DFT results

crystal	symmetry	method	ε_2^inter(3 eV)	ε_2^inter(5 eV)
Na₂CoTe₂F	P-3m1, no. 164	r2SCAN meta-GGA	4.4	7.1